| Formula | Symmetry | System | Method | Remark | Result |
|---|---|---|---|---|---|
| Co1 Ge3 Mn1 Te9 Zn4 | Cm | - | DFT-HSE06 | - | theoretical band gap 1.7 eV |
| As2 Cr2 Sc1 | P4/nmm | - | r2SCAN+rVV10 | - | volume 17 Å³/atom |
| α-ferric fluoride | - | - | r2SCAN+U+rVV10 | - | theoretical least direct gap 4.10 eV |
| Nb2 Sc1 Si1 Sn2 Zr2 | Ima2 | - | DFT-r2SCAN | - | net moment 0.0 μB/atom |
| V3Mn3C | Fd-3m | - | DFT-PBEsol | - | net moment 0.3 μB/atom |
| Au1 Hg2 Rh3 Y2 | Pmmm | - | r2SCAN+rVV10 | - | energy of formation -0.6 eV/atom |
| V6CoNi | Pm-3 | - | DFT-r2SCAN | - | bulk modulus 222 GPa |
| orthorhombic antiperovskite Ba₃SiO | - | (120)-oriented surface | DFT-r2SCAN | perhaps lowered by a distortion | surface energy 0.6 J/m2 |
| Nd3Tb3CrBiTe | P-6 | (10-10) surface | DFT-r2SCAN | - | surface energy 0.8 J/m2 |
| A15 Nb₃Te | - | (211)-oriented surface | DFT-r2SCAN | - | work function 3.7 eV |
| Ba2BiCoO5 | Pna21 | - | r2SCAN+U | - | energy of formation -2.1 eV/atom |
| ZnAl2Se4 | I41/a | - | DD-r2SCANH with spin-orbit coupling | - | excess of the least direct gap over the band gap by DD-r2SCANH 0.00 eV |
| BBi (boron bismuthide) | P3̄m1 | - | r2SCAN+rVV10 | - | energy of formation 0.1 eV/atom |
| Mo3B2N6 | Cmcm | no spin | DFT-r2SCAN | - | volume 9 Å³/atom |
| YCrO4 | I41/amd | - | r2SCAN+U | - | theoretical least direct gap 0.62 eV |
| Li2 Mn1 Ni5 O8 | Cmcm | element: Li | r2SCAN+U | - | mean binding energy of the Li 3.69 eV; mean voltage for removing all the Li 3.69 V; swelling with the Li, against the emptied crystal 1.8 %; energy above rivals with all the Li removed 51 meV per atom; largest strain on taking out all its Li 1.1 % |
| BePdF6 | P21/c | - | DFT-HSE06 | - | theoretical least direct gap 3.74 eV |
| O5 Ti1 Tl2 | Pnma | - | r2SCANh | - | volume 13 Å³/atom |
| Pr5NiPb3 | P63/mcm | - | DFT-r2SCAN | 4f moments left out; the magnetic order is undecided | largest atomic moment 0.07 μB; magnetisation 0.03 T; size of the spin polarisation at Fermi level 31 %; lead of parallel spins over the best other order 1 meV per magnetic atom |
| H3 Ir1 Tb1 | Cmcm | - | DFT-r2SCAN | 4f moments left out | net moment 0.0 μB/atom |
| B1 Be1 H2 O5 Y1 | P2₁ | - | r2SCAN+rVV10 | - | density 3.85 g/cm³; energy above competing phases 30 meV/atom; cohesive energy 5.96 eV/atom |
| Au1 F6 Ga1 Si1 | P1 | - | DFT-r2SCAN | - | volume 16 Å³/atom |
| Al3 Mn2 | P4₁32 | - | DFT-r2SCAN | - | shear modulus 62 GPa; Young's modulus 149 GPa |
| Li5Fe4Co2As6 | P2 | double counting: fixed, bands: pbesol, kelvin: 600 | PBEsol+DMFT at 600 K with a fixed double counting, paramagnetic | - | paramagnet's gap by DMFT 0.0 eV; mass enhancement by DMFT 2.50; electronic heat capacity coefficient γ by DMFT, per formula unit 59.9 mJ/(mol K²); paramagnet's largest lasting local moment along one axis by DMFT 1.25 μB; largest instantaneous local moment along one axis by DMFT 2.14 μB |
| Mn2 O6 Zr1 | P4₂/mnm | - | DFT-r2SCAN | - | theoretical band gap 1.0 eV |
| Na1 Pd1 Zn1 | P4₁22 | - | DFT-r2SCAN | - | net moment 0.0 μB/atom |
| Ag1 Ba2 O5 Ta1 | Cmcm | - | DFT-r2SCAN | - | energy of formation -2.7 eV/atom |
| B2 Ni3 Pd9 | P3̄m1 | - | DFT-r2SCAN | - | volume 14 Å³/atom |
| Li2Al2VO5 | R3m | - | r2SCAN+U | - | bulk modulus 143 GPa |
| C5 Re3 W2 | P6̄m2 | - | DFT-r2SCAN | with spin-orbit coupling | energy above competing phases 156 meV/atom |
| Cr2 V1 W1 | P4/nmm | - | DFT-r2SCAN | - | largest atomic moment 2.66 μB; magnetisation 0.00 T; size of the spin polarisation at Fermi level 0.00 % |
| NaNi4O8 | C2/m | - | DFT-r2SCAN | the magnetic order is undecided | net moment 0.1 μB/atom |